{"formula": "interstitial Zn in amorphous Al₂SiO₅", "case": "midgap Fermi level", "xc": "PBEsol on r²SCAN geometries", "remark": "not checked against measurements; a learned potential made the glass", "preferred charge state [e]": 2}
{"formula": "Mo_i in a-SiOCN:H (11% H)", "case": "midgap Fermi level", "xc": "r²SCAN", "remark": "not checked against measurements; the glass is a bond-switching model; no lower charge was tried", "preferred charge state [e]": 0.00}
{"formula": "interstitial In in a-SiOₓ with stoichiometry parameter x = 1.5", "case": "midgap Fermi level", "xc": "r²SCAN+rVV10 on r²SCAN geometries", "remark": "not checked against measurements; the glass is a bond-switching model", "preferred charge state [e]": 1}
{"formula": "an extra Zn atom in hydrogenated amorphous silicon carbide (SiC:H) with 42% H", "case": "Fermi level at mid-gap", "xc": "HSE06 on r²SCAN geometries", "remark": "not checked against measurements; the glass is a bond-switching model; no lower charge was tried", "preferred charge state [e]": 0.00}
{"formula": "an extra Mo atom in amorphous SiO2 with one OH group to six Si", "case": "Fermi level at mid-gap", "xc": "r²SCAN+rVV10 on r²SCAN geometries", "remark": "not checked against measurements; the glass is a bond-switching model; no lower charge was tried", "preferred charge state [e]": 1}
{"formula": "Rh dissolved interstitially in a-SiCN:H with 39% H", "case": "midgap Fermi level", "xc": "HSE06 on r²SCAN geometries", "remark": "not checked against measurements; the glass is a bond-switching model; no lower charge was tried", "preferred charge state [e]": 0.00}
{"formula": "an extra Na atom in amorphous Ta3N5", "case": "Fermi level at mid-gap", "xc": "DD-PBE0 on r²SCAN geometries", "remark": "not checked against measurements; a learned potential made the glass", "preferred charge state [e]": 1}
{"formula": "Si (silicon)", "sg": "Fd3̄m, cubic", "case": "O_i at the Lomer dislocation, Burgers vector 1/2⟨110⟩, line along ⟨110⟩, glide plane (001), core structure: 5/7 ring, one defect per 15.4 Å of line", "xc": "HSE06 on r²SCAN geometries", "remark": "not checked against measurements; the crystal between the cell's cores is strongly sheared", "stable q (core site, EF − EV = Eg/2) [e]": 0.00, "thermodynamically stable defect charge state in bulk, midgap Fermi level [e]": 0.00}
{"formula": "Cu_i in a-SiOCN:H (11% H)", "case": "midgap Fermi level", "xc": "r²SCAN", "remark": "not checked against measurements; the glass is a bond-switching model", "preferred charge state [e]": 0.00}
{"formula": "interstitial Ru in amorphous La₂Si₂O₇", "case": "midgap Fermi level", "xc": "PBEsol on r²SCAN geometries", "remark": "not checked against measurements; a learned potential made the glass", "preferred charge state [e]": 2}
{"formula": "an extra Sr atom in fluorosilicate glass (SiOF) with 7% F", "case": "Fermi level at mid-gap", "xc": "PBEsol on r²SCAN geometries", "remark": "not checked against measurements; the glass is a bond-switching model", "preferred charge state [e]": 2}
{"formula": "extra Ge atom in fluorosilicate glass (SiOF) with 7% F", "case": "midgap Fermi level", "xc": "r²SCAN+rVV10 on r²SCAN geometries", "remark": "not checked against measurements; the glass is a bond-switching model; no lower charge was tried", "preferred charge state [e]": 1}